Calculated properties

Si_Cu at the Al-terminated θ-CuAl2(001)/N-terminated WC-type TaN(0001) coincidence interface, 1 solute per 1.08 nm², 3:15 surface unit cell match, twist angle 15°, TaN strain 0.1% and -3.7% by GGA-PBEsol (remark: the same calculation in r2SCAN missed its lab check; an idealized interface, with no sites tried inside the TaN; may depend strongly on the coverage; the conductor would break within itself first; the fracture surfaces are metastable) → Rice-Wang change in work of separation per solute atom, solute on the CuAl2 fracture surface (negative if embrittling) -0.04 eV